{"compound": "Ru (single atom) / free-standing 1L h-BN with divacancy", "method": "rev-vdW-DF2 on r²SCAN+rVV10 geometries", "remark": "the same calculation in r2SCAN+rVV10 missed its lab check; the saddle is unconfirmed", "energy relative to the free atom (at the transition state for passing through) [eV]": -7.48, "energy relative to an adatom on the pristine sheet (at the transition state for passing through) [eV]": -6.33}
{"compound": "one Bi adatom on unsupported graphene with a hexagonal hexavacancy, one whole carbon ring taken out", "method": "rev-vdW-DF2 on r²SCAN+rVV10 geometries", "remark": "the same calculation in r2SCAN+rVV10 missed its lab check; the top is a crossing of two electronic states", "energy relative to the free atom (at the transition state for passing through) [eV]": -5.70, "energy relative to an adatom on the pristine sheet (at the transition state for passing through) [eV]": -5.52}